Simulation summary

Calculations on the reaction O-H* + ZrCl4 → O-ZrCl3* + HCl at a full inhibitor layer of butanethiol (bound by BuSH + OH* → C4H9S* + H2O; 3.3 per nm²) on amorphous HfO2 with 6.7×10¹⁴ OH/cm² (cell footprint 1.19 nm², gas pressure set to 10 Pa) with transition-state theory on optB88-vdW//r2SCAN+rVV10 (remark: not checked against measurements; from a constrained structure, not a true saddle; one patch of a glass that a learned potential made; the separated products may be too high; with estimated vibrations) yield a log10(r_net / s⁻¹) per site at 150 °C, competing reactions neglected of 3.6, a log10(r_net / s⁻¹) per site at 250 °C, competing reactions neglected of 4.1 and a log10(r_net / s⁻¹) per site at 350 °C, competing reactions neglected of 3.9.